* aqueous [Ca(SO4)(OH)(H2O)5]⁻ ion, distorted pentagonal bipyramidal, singlet, ligand bound by 1 sulfuryl O; ligand, in any protonation state: sulfate: B3LYP-D4/C-PCM with no outer waters bond distance between Ca and the ligand's sulfuryl O 2.347 angstrom, shortest calcium–water bond length 2.400 angstrom, longest Ca–O(aqua) distance 2.521 angstrom, Ca–OOH distance 2.417 angstrom
* zinc blende ZnO with S on 4.17% of the anion sites, stress-free, Zn48O46S2 cell: r²SCAN+rVV10 (remark: not checked against measurements) lattice parameter a 4.571 angstrom
* reaction Ru(dmbd)(CO)3(g) + 5/4 CH3OH(g) → Ru(s) + 5/4 dmbd(g) + 3/2 CO2(g) + 5/4 HCHO(g), dmbd: 2,3-dimethylbutadiene: rev-vdW-DF2 (remark: this method missed its lab check, putting depositions too far uphill) electronic energy of reaction 0.48 eV, free energy of reaction, ΔGr, at 200 °C and a partial pressure of 1 bar for each gas -0.68 eV, free energy of reaction, ΔGr, at 300 °C and a partial pressure of 1 bar for each gas -0.90 eV, free energy of reaction, ΔGr, at 400 °C and a partial pressure of 1 bar for each gas -1.11 eV
* wurtzite gallium nitride in No. 186, (In_Ga + F_N) complex, charge 0: DFT (r2SCAN) (remark: such values missed their lab check) initial-state N 1s BE shift vs. pristine bulk (one atom, 3.0 Å from defect center) -0.17 eV, initial-state N 1s BE shift vs. pristine bulk (one atom, 3.1 Å from defect center) 0.31 eV, mean N 1s BE shift vs. defect-free bulk in the initial-state approximation (2 atoms 3.2 Å from the defect centre, lower-valued of 2 groups at this distance) -0.45 eV, initial-state N 1s core-level binding energy shift relative to the pristine crystal, averaged over 2 atoms at 3.2 Å from the defect center (higher value of 2 inequivalent site types at that distance) 0.29 eV, initial-state N 1s BE shift vs. pristine bulk (one atom, 3.3 Å from defect center) 0.09 eV, N 1s binding-energy shift from the defect-free crystal in the initial-state approximation (average of 2 atoms 3.4 Å from the defect center) -0.01 eV
* tungsten carbide (WC) in No. 187, P_i, P takes a site of C and pushes that atom out, under 1 bar each of PH3 and H2, if no compound forms: PBEsol on rescaled r²SCAN geometries (remark: not checked against measurements; the small cell strains the interstitial, raising its energy) log₁₀ solubility of P (P/host atomic ratio) at 100 °C -76.8, log₁₀ solubility of P (P/host atomic ratio) at 400 °C -42.3, log₁₀ solubility of P (P/host atomic ratio) at 800 °C -26.1
* RuSi in Pm-3m, dissolved Re, rich limits set by the pure elements or spontaneous vacancies, ignoring other compounds: PBEsol on r²SCAN geometries (remark: the same calculation in r2SCAN missed its lab check) Q (V_Ru mechanism, equilibrium, Ru-rich, from the most stable site) 5.99 eV, activation energy for Ru-vacancy-mediated diffusion at equilibrium under Si-rich conditions, referenced to the most stable site 5.07 eV
* C interstitial near the SiO2/4H-SiC(1-100) interface, 0.9 Å into the 4H-SiC from interface 1, bonded to 3 C at charge +2, bonded to 3 C + 1 Si at charge -2: hybrid DFT (HSE06) (remark: one site in one model; the defect moves or rebonds away from this site; this method missed its lab check) isotropic C-13 hyperfine coupling of the atom with the largest spin density, charge state -1 64.6 MHz
* C-doped AlN (P63mc, 2.78% of Al sites substituted, 1.3×10²¹ cm⁻³), periodic array of neutral dopants, at the undoped r2SCAN lattice, site symmetry m, no spin-orbit coupling: DFT (r2SCAN) (remark: not checked against measurements; one dopant per cell can't show mixed charge states) number of free charge carriers in the host bands per impurity atom 0.00
* zinc-blende ZnSe in F-43m, B on Se's site, charge -1, 2 unpaired electrons, no free-carrier scattering, 1e20 defects/cm³: HSE06 (partly with r²SCAN force constants) + T-matrix and Boltzmann transport (remark: the same calculation in r2SCAN missed its lab check on dopants that give free carriers; the defect's scattering is probably a little low; leaves out scattering by the defect's spin or reorientation; from a small supercell, whose images affect the defect strongly) phonon thermal conductivity at 300 K with defect-induced force-constant changes but no mass difference 13.9 W m-1 K-1
* inward diffusion of N at the Ti(0001) surface, 1.9 N atoms/nm², from its most stable site up to 2.15 Å deep to that 2.15 to 4.3 Å deep: rev-vdW-DF2 + harmonic transition-state theory (remark: this method missed its lab check; magnetic, but relaxed without spin) log10 k (k in s⁻¹) at 200 °C -3.6, log10 k (k in s⁻¹) at 300 °C -0.7, log10 k (k in s⁻¹) at 400 °C 1.4
* amorphous Ga-Zn-O with Ga:Zn = 1:5, O atom (bonded to 1 Ga and 3 Zn; 3.01 Å from the defect) at an O vacancy holding one H (charge +1; as H on metal; the missing O was bonded to 1 Ga and 3 Zn; nearest metals Ga at 1.8 Å, Zn at 2.0 Å, Zn at 2.5 Å, Zn at 2.7 Å and Ga at 3.2 Å): HSE06 on r²SCAN geometries (remark: such values missed their lab check; a learned potential made the glass) ¹⁷O quadrupole coupling constant (C_Q) 3.94 MHz
* α-cristobalite SiO2(101) with 4.9 single silanols per nm², band of the C-H stretch of CH bonded to two C and Hf (5 modes per cell) at the reacting site before the step O-Hf(C5H5)(NMe2)(OH)* + H2O → O-Hf(C5H5)(OH)2* + HNMe2 (earlier: HfCp(NMe2)3 binds at O-H and loses NMe2 as HNMe2, then H2O replaces the grafted group's NMe2 with OH, releasing HNMe2), 1.6 nm² cell: DFT-PBEsol (remark: not checked against measurements) integrated IR absorption intensity per cell, polarised along the surface normal 2.2 km/mol